DFT results

Formula; Symmetry; Case; Method; Remark; A_iso(⁹³Nb) [MHz]
monoclinic HfO₂; P2₁/c; Nb-Zr pair (Nb_Hf–Zr_Hf), charge 0, spin 1/2, about C1 symmetry, nucleus: Nb with 7 O at 2.00 to 2.26 Å, part of the defect and with the most spin; r2SCAN on HSE06 geometries; "transition-metal guests' couplings missed their lab check; much of the isotropic part may be the PAW potential's error; the PAW potential put a test molecule's isotropic part far off; the orbital term is left out, and may be large; in a test radical the isotropic part was over 25% off the all-electron value"; -266
monoclinic ZrO2; P21/c; Cl on O's site next to Nb on Zr's site, charge 0, spin 1, on the O site with 3 Zr at a mean 2.09 Å, about C1 symmetry, nucleus: Nb with 6 O at 2.11 to 2.24 Å and 1 Cl at 2.36 Å, part of the defect and with the most spin; PBEsol on HSE06 geometries; "transition-metal guests' couplings missed their lab check; much of the isotropic part may be the PAW potential's error; the PAW potential put a test molecule's isotropic part far off; the orbital term is left out, and may be large"; -123